Calculated properties

hybrid DFT (HSE06) predicts that a neutral missing Ti atom (VTi) in TiTaPt2Al4 [Pmm2, no. 25] (32-atom cell, μ_i = μ_i(pure element)) (remark: doubtful: it includes the strain energy of another functional's geometry) has an E_form of 1.42 eV. r2SCAN+D3(BJ)-ATM predicts that a neutral H interstitial (H_i) in MgLaRu [P31m, no. 157] (27-atom cell, μ_i = μ_i(pure element)) has an E_form of -0.77 eV. DFT (LDA) gives a 2D sheet of Cu2ZrS3 [P21/m, no. 11] (3 layers thick) an ionization potential (IP) of 5.59 eV. PBEsol+D3 predicts that AgHg2AlSe4 (100) [I-42m, no. 121] (9.0 Å thick) has an ionization potential (IP) of 5.70 eV. hybrid DFT (HSE06) predicts that La4PtPd3 [Pmm2, no. 25] has a formation enthalpy of -1.05 eV per atom. DFT (r2SCAN) gives Sc4TiSb5 [I4/mmm, no. 139] a formation enthalpy of -0.98 eV per atom. MS-B86bl predicts that Ba3MgAg2 (110) [P4/mmm, no. 123] (11.4 Å thick) has a work function φ of 2.13 eV. SevenNet-0 (machine-learned potential) predicts that Ba2NbSnO6 [Fm-3m, no. 225] has a Hill shear modulus of 65.43 GPa, an aggregate Young's modulus Y (VRH) of 149.8 GPa, a highest phonon frequency at q = 0 for the cell used in the calculation of 408.1 1/cm, a polycrystalline Poisson's ratio ν (Hill average) of 0.145, a longitudinal wave velocity of the polycrystalline aggregate of 4.941 km/s and a S-wave velocity of the polycrystalline material of 3.184 km/s. AM05 predicts that Zn at the Sc position (ZnSc) in AlB2-type scandium diboride [P6/mmm, no. 191] (substituted fraction x = 1/8) has a density of electronic states g(E) within roughly 0.4 eV on either side of the Fermi level of 0.268 states/eV per atom. HSEsol gives Mn3Ge [Pm-3n, no. 223] a magnetization M of 3.00 μB/atom. When Mn3Ge (D0_22, I4/mmm) is measured, the saturation moment per atom is 0.23 μB (298 K, composition Mn3.4Ge). rMS-RPBEl gives In at the Al position (InAl) (15-fold site) in Nb3CrAl2C2 [P3m1, no. 156] (substituted fraction x = 1/8) a density of electronic states g(E) within roughly 0.4 eV on either side of the Fermi level of 0.473 states/eV per atom. r2SCAN+SOC gives BaAgSF (100) [P4/nmm, no. 129] (16.8 Å thick) (remark: doubtful: it includes the strain energy of another functional's geometry) a surface energy per unit area of 0.68 J/m². DFT (r2SCAN) gives Ti2NiAs [P21/m, no. 11] a density of electronic states g(E) within roughly 0.2 eV on either side of the Fermi level of 0.727 states/eV per atom. HSEsol predicts that a neutral missing As atom (VAs) (site 5 of 8) in InGa5Al2As8 [R3m, no. 160] (simulation box of 48 atoms) (remark: doubtful: a hybrid seldom loses a moment, so this one has probably kept a false state from its start) has a calculated largest gap near E_F of 0.758 eV, a calculated energy separation between the highest filled and lowest empty states of 0.000 eV, a net magnetic moment of the simulation cell (spin only) of 0.000 μ_B and a largest single-site spin moment (m_max) of 0.001 μ_B. DFT (PBEsol) predicts that IrPt [P4/nmm, no. 129] has a density of electronic states g(E) within roughly 0.2 eV on either side of the Fermi level of 1.081 states/eV per atom and an average band velocity magnitude at E_F of 4.585 10⁵ m/s. GAM predicts that Ni2AgCu5 (110) [Pmm2, no. 25] (6.2 Å thick) (remark: doubtful: it includes the strain energy of another functional's geometry) has a surface energy per unit area of 1.22 J/m².